Crystal; Space group; Functional; Mean interatomic distance between barium and its 7 nearest neighbouring atoms [Å]; Mean interatomic distance between strontium and its 7 nearest neighbouring atoms [Å]
BaSr3Mg2As4; Cm, monoclinic; r²SCAN; 3.326; 3.325